Simulation summary

Compound	Space group	Case	Theory	Result
Rb2AgI	P4/mmm	element: Ag	r²SCAN+rVV10, harmonic	lowest optical phonon at Γ (negative if imaginary) by r2SCAN 20 cm⁻¹; highest phonon at Γ without the LO shift by r2SCAN 90 cm⁻¹; lowest phonon among the waves that double the cell (negative if imaginary) by r2SCAN 15 cm⁻¹; most imaginary phonon (negative, or 0 if there is none) by r2SCAN 0 cm⁻¹; top of the phonon spectrum by r2SCAN 101 cm⁻¹; mean phonon frequency by r2SCAN 56 cm⁻¹
AlCaCu2	P6_3/mmc	element: Al	r²SCAN, harmonic	lowest optical phonon at Γ (negative if imaginary) by r2SCAN 54 cm⁻¹; highest phonon at Γ without the LO shift by r2SCAN 342 cm⁻¹; lowest phonon among the waves that double the cell (negative if imaginary) by r2SCAN 33 cm⁻¹; most imaginary phonon (negative, or 0 if there is none) by r2SCAN 0 cm⁻¹; top of the phonon spectrum by r2SCAN 352 cm⁻¹; mean phonon frequency by r2SCAN 175 cm⁻¹
ZnCo3S4	I-42m	-	harmonic phonons (r²SCAN, with PBEsol+U's Born charges)	lowest optical phonon at Γ (negative if imaginary) by r2SCAN 106 cm⁻¹; highest phonon at Γ without the LO shift by r2SCAN 360 cm⁻¹; lowest phonon among the waves that double the cell (negative if imaginary) by r2SCAN 74 cm⁻¹; top of the phonon spectrum by r2SCAN 373 cm⁻¹; mean phonon frequency by r2SCAN 229 cm⁻¹; ratio of the lowest phonon gap's upper edge to its lower (1 if there is no gap) by r2SCAN 1.32
Hf3Nd3O14PbSb	P3_121	element: Pb	r²SCAN, harmonic	lowest optical phonon at Γ (negative if imaginary) by r2SCAN 30 cm⁻¹; highest phonon at Γ without the LO shift by r2SCAN 776 cm⁻¹; lowest phonon among the waves that double the cell (negative if imaginary) by r2SCAN 24 cm⁻¹; most imaginary phonon (negative, or 0 if there is none) by r2SCAN 0 cm⁻¹; top of the phonon spectrum by r2SCAN 786 cm⁻¹; mean phonon frequency by r2SCAN 318 cm⁻¹
AgCdHgInS4	I-4	-	r²SCAN+rVV10, harmonic	lowest optical phonon at Γ (negative if imaginary) by r2SCAN 28 cm⁻¹; highest phonon at Γ without the LO shift by r2SCAN 315 cm⁻¹; lowest phonon among the waves that double the cell (negative if imaginary) by r2SCAN 23 cm⁻¹; most imaginary phonon (negative, or 0 if there is none) by r2SCAN 0 cm⁻¹; top of the phonon spectrum by r2SCAN 332 cm⁻¹; mean phonon frequency by r2SCAN 168 cm⁻¹
Ru4SnTa2Zn	P4/mmm	element: Sn	r²SCAN, harmonic	lowest optical phonon at Γ (negative if imaginary) by r2SCAN 119 cm⁻¹; highest phonon at Γ without the LO shift by r2SCAN 240 cm⁻¹; lowest phonon among the waves that double the cell (negative if imaginary) by r2SCAN 82 cm⁻¹; most imaginary phonon (negative, or 0 if there is none) by r2SCAN 0 cm⁻¹; top of the phonon spectrum by r2SCAN 270 cm⁻¹; mean phonon frequency by r2SCAN 175 cm⁻¹
CuAu-I ordered As2GaIn	P-4m2	-	r²SCAN+rVV10, harmonic	lowest optical phonon at Γ (negative if imaginary) by r2SCAN 63 cm⁻¹; highest phonon at Γ without the LO shift by r2SCAN 247 cm⁻¹; lowest phonon among the waves that double the cell (negative if imaginary) by r2SCAN 45 cm⁻¹; most imaginary phonon (negative, or 0 if there is none) by r2SCAN 0 cm⁻¹; top of the phonon spectrum by r2SCAN 265 cm⁻¹; mean phonon frequency by r2SCAN 163 cm⁻¹
O4ThTi	I4_1/a	-	r²SCAN, harmonic	lowest optical phonon at Γ (negative if imaginary) by r2SCAN 112 cm⁻¹; highest phonon at Γ without the LO shift by r2SCAN 755 cm⁻¹; lowest phonon among the waves that double the cell (negative if imaginary) by r2SCAN 55 cm⁻¹; most imaginary phonon (negative, or 0 if there is none) by r2SCAN 0 cm⁻¹; top of the phonon spectrum by r2SCAN 812 cm⁻¹; mean phonon frequency by r2SCAN 345 cm⁻¹